First-principles data

1. Hf2V2AlC2N (P63/mmc, #194): DFT (r2SCAN) magnetic moment per atom 0.00 μ_B/atom
2. Tl3BaInI6 (R3c): r2SCAN+rVV10 ΔEf -0.98 eV atom⁻¹